DFT results

According to PBEsol, CoFeMn2Ni8 in #69 (remark: not the ground state) has an E_f of -0.02 eV/atom.